Simulation summary

[AM05] SrMn2As2 [P-3m1] (remark: in its own antiferromagnetic order): magnetic moment = 0.00 μB per atom